Crystal & Symmetry & Functional & Calculated band gap [eV] & measured \\
\hline
cuprous ferrite (CuFeO2) & I2_13 & HSE06 & 2.83 & CuFeO2 (R-3m): band gap 1.5 eV (p-type) \\
YMgScZrO6 & R3 & HSE06 & 6.22 & - \\